SOGGA run on Pt2NiCu5 intermetallic (space group Pbam), neutral Ni_Cu center (site 3 of 3), 32-atom simulation cell finished: DOS within ~0.4 eV of E_F = 0.920 states/eV per atom
DFT (r2SCAN) run on Ca2Pt3Cu (space group R-3m), Mn substituting for Cu, 1 in 4 finished: DOS within ~0.4 eV of E_F = 0.454 states/eV per atom, spin polarisation in the vicinity of the Fermi level = 0.71 %, cell spin magnetic moment = 4.284 Bohr magnetons, maximum spin magnetic moment on a single atom = 4.005 Bohr magnetons
DFT-PBEsol run on MnCo3Ga2 intermetallic (space group P-3m1), neutral V_Co center (next to 4 Ga and 4 Mn), 36-atom simulation cell finished: DOS within ~0.4 eV of E_F = 0.705 states/eV per atom, spin polarisation in the vicinity of the Fermi level = 32.84 %, cell spin magnetic moment = 24.41 Bohr magnetons, maximum spin magnetic moment on a single atom = 2.988 Bohr magnetons
SG4 run on T′-La2CuO4 (space group I4/mmm), C substituting for O (6-fold site), 1 in 20 finished: DOS within ~0.4 eV of E_F = 0.229 states/eV per atom
DFT-PBEsol run on Ta3Ru4Al intermetallic (space group P4/mmm) finished: DOS within ~0.4 eV of E_F = 0.611 states/eV per atom
WC run on Sr2TiPd3As4 (strontium titanium palladium arsenide) (space group P-4m2) finished: DOS within ~0.4 eV of E_F = 0.474 states/eV per atom
SCAN run on Co2HfSi2 (space group I4/mmm), Nb substituting for Si, 1 in 10 finished: DOS within ~0.4 eV of E_F = 0.542 states/eV per atom
hybrid DFT (HSE06) run on Ag2CuTiS4 (silver copper titanium sulfide) (space group I-42m) finished: DOS within ~0.4 eV of E_F = 0.429 states/eV per atom